{"formula": "AgYSeTe", "sg": "C2/m, no. 12", "xc": "MACE-MPA-0 (machine-learned potential)", "mean atomic volume [A^3/atom]": 27.8}
{"formula": "Fe2CoPt3", "sg": "P4/mmm", "xc": "r²SCAN+rVV10", "DOS near EF (about ±0.4 eV) [states/eV per atom]": 0.670, "spin polarization near EF [%]": -57.27, "maximum site-projected spin moment [Bohr magnetons]": 3.268}
{"formula": "Y4CaBaO8", "sg": "F-43m, no. 216", "xc": "HSE06 hybrid DFT", "isotropic shear modulus μ (Hill approximation) [GPa]": 42.38, "E_VRH [GPa]": 113.2, "mixing energy relative to BaY2O4 and CaY2O4 in the Fd-3m structure [meV/atom]": 10.38, "Poisson's ratio (Hill)": 0.336, "aggregate compressional wave velocity VP [km/s]": 6.039, "polycrystalline shear wave velocity [km/s]": 3.000}
{"formula": "clinopyroxene CoGeO3", "xc": "GAM", "total magnetic moment per atom [μB per atom]": 0.60}
{"formula": "ZrHfSr2O6", "sg": "P4/m, no. 83", "xc": "HSE06 hybrid DFT", "strong-absorption onset (α = 10 μm⁻¹) [eV]": 5.637, "optical reflectance for 589 nm light [%]": 12.21, "RI at 589 nm": 2.074, "extinction coefficient at 589 nm": 0.000, "RI at 193 nm": 2.718, "extinction coefficient at 193 nm": 0.557}
{"formula": "VCr2Mn", "sg": "F-43m", "xc": "rMS-RPBEl", "remark": "doubtful: it includes the strain energy of another functional's geometry", "formation enthalpy [eV per atom]": -0.09}
{"formula": "Pt3Nb5O", "sg": "P6_3/mcm, no. 193", "case": "neutral antisite Pt on the Nb sublattice (8-fold site), 36-atom cell", "xc": "OFR2", "DOS near EF (about ±0.4 eV) [states/eV per atom]": 0.675}
{"formula": "Ni5Pd2Pt", "sg": "Pmm2, no. 25", "case": "neutral vacancy on the Pt sublattice, 32-atom cell, from the pure elements", "xc": "r2SCAN meta-GGA", "E_f [eV]": 1.82}